Simulation summary

r2SCAN predicts that a Zn atom (bonded to 3 O; 2.93 Å from the defect) at an O vacancy holding two H (charge +2; as one H on metal and a hydroxyl; the missing O was bonded to 2 In and 1 Ga; nearest metals Ga at 1.8 Å, In at 2.4 Å, Zn at 2.9 Å, In at 3.0 Å and In at 3.7 Å) in InGaZnO4 quenched into the amorphous state at 270 K ps⁻¹ (remark: not checked against measurements; a learned potential made the glass; without the cell's charged background, about 0.2 eV higher per unit of positive charge; with the core hole its sign may differ) has an initial-state Zn 1s binding-energy shift (relative to its element's mean in the defect-free film) of 0.74 eV and an initial-state Zn 1s binding-energy shift (relative to the same atom without the defect) of 0.05 eV.